Simulation summary

Na-Li-Bi compound Na$_3$Li$_3$Bi$_2$ in P$\bar{6}$m2, (11$\bar{2}$0) face, 7.8 Å film / PET-OMAD-S+D3(BJ) (machine-learned potential) / specific surface energy 0.62 J/m2
dicalcium nitride (11$\bar{2}$0) in R$\bar{3}$m, 7.2 Å film / r2SCAN+D4 (remark: doubtful: it includes the strain energy of another functional's geometry) / specific surface energy 0.91 J/m2
LiAg2Ga in Fm-3m, (110) surface, 8.8 Å film / GGA-PBEsol / specific surface energy 0.92 J/m2
Ba3Zn2As4 in C2/m, (010) surface, 9.0 Å film / GGA-PBE / specific surface energy 0.60 J/m2
yttrium aluminum indium nitride (YAlInN$_3$) in P3m1, (11$\bar{2}$0) face, 8.1 Å film / GGA-PBE (remark: doubtful: it includes the strain energy of another functional's geometry) / specific surface energy 1.67 J/m2
CeRuPO in P4/nmm, (100) surface, 8.0 Å film / GGA-PBE / specific surface energy 1.50 J/m2
InAl2As3 in I-4m2, (100) surface, 4.1 Å film / SCAN (remark: doubtful: it includes the strain energy of another functional's geometry) / specific surface energy 0.62 J/m2
C49 TiSi2 in Cmcm, (001) surface, 5.4 Å film / GGA-PBEsol (remark: doubtful: it includes the strain energy of another functional's geometry) / specific surface energy 1.97 J/m2
magnesium cadmium sulfide (MgCdS$_2$) in R3m, (11$\bar{2}$0) face, 4.1 Å film / GGA-PBEsol / specific surface energy 0.45 J/m2
indium gallium arsenide (InGaAs$_2$) in Pmn2$_1$, (100) face, 16.5 Å film / GGA-PBEsol / specific surface energy 0.49 J/m2
VTiGe$_2$Si$_2$ (110) in F222, 8.2 Å film / r2SCAN meta-GGA / specific surface energy 2.06 J/m2
theta-Al2O3 in C2/m, (001) surface, 11.0 Å film / MACE-MPA-0 (machine-learned potential) / specific surface energy 1.35 J/m2 [measured: Al2O3 (phase not stated): mean surface energy = 0.905 J/m² (face)]
silver (111), 11.7 Å film / CHGNet 0.3.0 (machine-learned potential) / specific surface energy 0.48 J/m2 [measured: Ag (Fm-3m): mean surface energy = 1.14 J/m² (crystal-vapor)]
NiCu5 in C2/m, (010) surface, 11.3 Å film / EAM (force field) / specific surface energy 2.29 J/m2
β1-NiZn in P4/mmm, (110) surface, 5.7 Å film / DFT-LDA (remark: doubtful: it includes the strain energy of another functional's geometry) / specific surface energy 2.49 J/m2
Nb-W compound NbW in Cmmm, (100) face, 6.4 Å film / MACE-MPA-0 (machine-learned potential) / specific surface energy 3.01 J/m2